According to DFT-LDA, CoFe2V (P4/mmm) (under uniaxial strain of -0.75% in the [100] direction) (remark: doubtful) has a net magnetic moment μ of 1.07 Bohr magnetons per atom.
According to HSE06@PBE, ditantalum pentoxide (Ta2O5) (Cmmm) (under 7.5 GPa) has a calculated electronic band gap of 4.03 eV. In the lab, Ta2O5 (phase not stated) at ambient pressure shows a band gap of 4.2 eV (300 K).
According to DFT (PBE), Ga5InP2As4 (Pm) (remark: doubtful: the gap is so narrow that the bands may be inverted) has an effective mass of electrons of 0.02 m0.
At the DFT (PBE) level, NaMnF3 (Pm-3m) (remark: not the ground state) shows a net magnetic moment μ of 1.00 Bohr magnetons per atom.